We ran DFT (r2SCAN) on MoSi2 (I4/mmm) (C11b structure, (110)[1-11] shear at a constant hydrostatic pressure of 8 GPa, other stress components relaxed, stress and strain relative to the hydrostatic state) and found that its lowest phonon frequency (over a small supercell's wavevectors without the translations, negative if imaginary, at 21% shear strain) is 1.85 THz. When HfI4 adsorbed on Si(100)-(2×1) with two H per dimer, one on each dimer atom (1.18 nm² surface unit cell) is calculated with transition-state theory on ωB97M-V//r2SCAN+rVV10 (remark: not checked against measurements), the log10 of the rate constant of molecular desorption in s⁻¹ (150 °C) is 11.3 and the log10 of the rate constant of molecular desorption in s⁻¹ (250 °C) is 12.5. When an In atom (bonded to 4 O; 3.66 Å from the defect) at an O vacancy (charge +2; the missing O was bonded to 1 In, 1 Ga and 2 Zn; nearest metals Zn at 2.0 Å, Ga at 2.1 Å, Zn at 2.1 Å, In at 2.9 Å and Zn at 3.1 Å) in amorphous InGaZnO4 of low density (4.75 g/cm³) is calculated with LAK on r2SCAN geometries (remark: such values missed their lab check, which had only other elements; a learned potential made the glass), the quadrupole coupling C_Q of ¹¹⁵In is -374 MHz. When Mo (Im-3m) (in tension along [110], other stresses relaxed) is calculated with DFT (r2SCAN) (remark: past the first instability in r2SCAN), the transverse strain (perpendicular to the load and to [001], at 22.5% tensile strain) is -5.9 %, the transverse strain (perpendicular to the load and to [001], at 25% tensile strain) is -6.3 %, the transverse strain (perpendicular to the load and to [001], at 27.5% tensile strain) is -6.5 %, the transverse strain (perpendicular to the load and to [001], at 30% tensile strain) is -6.7 %, the transverse strain (perpendicular to the load and to [001], at 32.5% tensile strain) is -6.9 % and the transverse strain (perpendicular to the load and to [001], at 35% tensile strain) is -7.0 %. We ran optB88-vdW//rev-vdW-DF2 on CH2CH* on Si-terminated t-WSi2(112) (remark: the same calculation in rev-vdW-DF2 missed its lab check) and found that its formation energy (against CH4(g) and H2(g)) is 1.64 eV. When the gas-phase reaction WF5(OtBu) → WF5 + OtBu is calculated with a collision-limit estimate on ωB97M(2)//PBE0-D3(BJ) (remark: not checked against measurements), the log10 of an upper bound on the high-pressure rate constant in s⁻¹ (200 °C) is -24.8, the log10 of an upper bound on the high-pressure rate constant in s⁻¹ (300 °C) is -17.0 and the log10 of an upper bound on the high-pressure rate constant in s⁻¹ (400 °C) is -11.5. We ran RPBE//rev-vdW-DF2 on CCHCHC adsorbed on N/Ti-terminated TiN(100) (remark: the same calculation in rev-vdW-DF2 missed its lab check) and found that its formation energy (against CH4(g) and H2(g)) is 8.37 eV. When the reaction Al(acac)(CH3)2* → Al(CH3)2* + acac* on Al-terminated θ-CuAl2(001) (acac: acetylacetonate) is calculated with RPBE//rev-vdW-DF2 (remark: this method puts whole depositions too far uphill; the surface itself rearranges), the reaction energy (each species adsorbed separately) is 0.51 eV. When the BH2N(C(CH3)(NCH3))(CH3) surface species on ruthenium (0001) is calculated with rev-vdW-DF2, the shortest bond from adsorbate B to surface Ru is 2.18 Å, the shortest bond from adsorbate H to surface Ru is 1.77 Å, the shortest bond from adsorbate N to surface Ru is 2.14 Å, the shortest bond from adsorbate C to surface Ru is 2.15 Å, the longest B-H bond length within the adsorbate is 1.35 Å and the B-N bond length within the adsorbate is 1.50 Å. We ran optB88-vdW//rev-vdW-DF2 on the surface reaction SiN(CH3)2* + H* → HN(CH3)2* + Si* on the Si-terminated NbSi2(10-12) surface (remark: not checked against measurements) and found that its reaction energy (each species adsorbed separately) is 0.38 eV. We ran DFT (r2SCAN) on a Zn atom (bonded to 4 O; 3.57 Å from the defect) at an O vacancy (charge +2; the missing O was bonded to 1 In and 2 Ga; nearest metals Ga at 2.6 Å, In at 2.7 Å, Ga at 2.8 Å, Zn at 3.3 Å and Ga at 3.3 Å) in amorphous In-Ga-Zn-O (In:Ga:Zn = 2:1:2) (remark: not checked against measurements; a learned potential made the glass; without the cell's charged background, about 0.2 eV higher per unit of positive charge; with the core hole its sign may differ) and found that its initial-state Zn 1s binding-energy shift (relative to its element's mean in the defect-free film) is 0.22 eV and its initial-state Zn 1s binding-energy shift (relative to the same atom without the defect) is 0.08 eV. When antiparallel bilayer PtSe2 sliding from AbC AcB to AbC BaC stacking (ε_biaxial = -2%, registry given bottom first, anions in caps) is calculated with rev-vdW-DF2 (remark: the same calculation in r2SCAN+rVV10 missed its lab check; sensitive to the choice of valence shells), the width of a shear domain wall (Frenkel-Kontorova model) is 2.73 nm. We ran B2GP-PLYP-D3(BJ)//ωB97X-D3(BJ) on the gas-phase dissociative ionization e⁻ + MgH(tBu) → MgH⁺ + tBu + 2 e⁻ (remark: not checked against measurements) and found that its thermochemical threshold energy at 0 K is 8.98 eV. When an S atom (bonded to H and C, and to Ti of the surface) of intact adsorbed BuSH on clean C54-TiSi2(001) (at a coverage of 0.64/nm²) is calculated with r2SCAN+rVV10 (remark: the thin slab distorts; the surface is metastable, as it has a lower form), the bond length S-H is 1.35 Å, the bond length S-C is 1.84 Å, the bond length S-Ti (to the surface) is 2.57 Å and the height above the adsorbate-free surface's top heavy atom is 2.6 Å. When Al on Si's site next to N on O's site in alpha-quartz SiO2 (P3221) (charge 0, spin 1, about C1 symmetry, nucleus: O with 1 Si at 1.59 Å and 1 Al at 1.70 Å, 2.71 Å from the atom with the most spin) is calculated with r2SCAN on HSE06 geometries (remark: in a test radical the isotropic part was over 25% off the all-electron value), the isotropic ¹⁷O hyperfine coupling a is -9.02 MHz and the axial ¹⁷O hyperfine coupling b (A∥ = a + 2b) is -5.55 MHz. We ran a collision-limit estimate on ωB97M-V//PBE0-D3(BJ) on the gas-phase reaction YCp2Me → YCp2 + Me (remark: not checked against measurements) and found that its log10 of an upper bound on the high-pressure rate constant in s⁻¹ (200 °C) is -15.2, its log10 of an upper bound on the high-pressure rate constant in s⁻¹ (300 °C) is -9.5 and its log10 of an upper bound on the high-pressure rate constant in s⁻¹ (400 °C) is -5.5. We ran PBEsol with spin–orbit coupling + a Boltzmann-Landauer line model on a polycrystalline fcc Au interconnect line with a 1 nm nonconducting liner (trench twice as deep as wide, 295 K, diffuse walls, grain length a third of the conductor's width) (remark: not checked against measurements; some of the line model's inputs missed their lab checks; the grain boundaries' resistance may not be converged; the grain boundaries' resistance may depend on the cell) and found that its resistance per length (12 nm wide trench) is 746 Ω/μm. When the aqueous cleavage of the Si-Si bond of Si(OH)-Si across the dimer of a nine-atom cage cut from Si(100) and capped with H (a cluster model of silicon) by OH⁻ (3 further explicit waters, etchant at 1 mol/L, direct path with no adduct) is calculated with ωB97M-V/SMD//B3LYP-D4 (remark: this method missed its lab check; the change with temperature is unreliable; a lower path may exist), the Gibbs energy barrier at 80 °C (largest rise from the reactants or any minimum reached first) is 67.1 kJ/mol and the log10 of the Eyring rate per bond in s⁻¹ (80 °C, 1 mol/L of etchant) is 2.9. When one Xe atom in organosilicate glass (SiCOH) with CH3/Si = 2/3 (Si27C18O45H54 model) (at the transition state in the bottleneck of one simulation cell, centered 1.74 Å from the nearest atom of the unperturbed glass, shortest contact Xe···H 2.88 Å) is calculated with r2SCAN+rVV10 (remark: the glass is a bond-switching model; the top is approximate, as no saddle converged), the Bader charge of Xe is 0.03 e, the largest displacement of an atom of the glass is 1.63 Å and the strain energy of the glass is 0.30 eV. When the reaction Hf(NMe2)4 → C8H23HfN4* + H* (by C-H scission; Hf(NMe2)4 = tetrakis(dimethylamido)hafnium) at a full inhibitor layer of acetic acid (bound by AcOH → C2H3O2* + ½ H2; 7.4 per nm²), less one molecule per cell, on bare W(110) slab (1.48 nm² supercell, gas pressure 10 Pa) is calculated with transition-state theory on r2SCAN+rVV10 (remark: not checked against measurements; with estimated vibrations), the Arrhenius activation energy of the reaction from the adsorbed state (250 °C) is 2.00 eV, the log10 of the prefactor of the reaction from the adsorbed state in s⁻¹ (250 °C) is 8.5, the log10 of the rate constant of the reaction from the adsorbed state in s⁻¹ (250 °C) is -10.7 and the log10 of the reaction probability per collision (250 °C) is -25.8. We ran one-shot HSE06 on r2SCAN+rVV10 orbitals and geometries on an unsupported (100) nanosheet comprising 6 cationic layers of orthorhombic Pbcn-Hf0.5Zr0.5O2 (indices for lattice parameters 4.9, 5.7 and 5.2 Å, cation planes alternately Hf and Zr, ε_biaxial = +1.5%, pristine surfaces) (remark: not checked against measurements; the k-mesh can miss a band edge) and found that its ionisation energy (mean of both faces) is 8.44 eV, its electron affinity (mean of both faces) is 2.59 eV and its computed band gap (counting any surface states) is 5.85 eV. We ran harmonic transition-state theory on optB88-vdW//rev-vdW-DF2 on the step in which adsorbed AlH(CH3)2Cl and adsorbed Ti(CH3)Cl2 react to give adsorbed Ti(CH3)2Cl2 and adsorbed AlH(CH3)Cl on Al-terminated Al3Ti(110) (remark: the same calculation in rev-vdW-DF2 missed its lab check on barriers) and found that its log10 of the forward rate constant in s⁻¹ (200 °C, per site at unit coverages) is 6.7, its log10 of the forward rate constant in s⁻¹ (300 °C, per site at unit coverages) is 7.7, its log10 of the forward rate constant in s⁻¹ (400 °C, per site at unit coverages) is 8.4 and its log10 of the backward rate constant in s⁻¹ (300 °C, per site at unit coverages) is 5.0. When the gas-phase dissociative ionization e⁻ + Si(vinyl)3 → Si(vinyl)2 + C2H3⁺ + 2 e⁻ is calculated with r2SCAN-D4//ωB97X-D3(BJ) (remark: not checked against measurements), the thermochemical threshold energy at 0 K is 11.91 eV. We ran LAK on La4RuCd (F-43m) (r²SCAN geometry) and found that its mean Fermi velocity is 1.68 ×10⁵ m/s.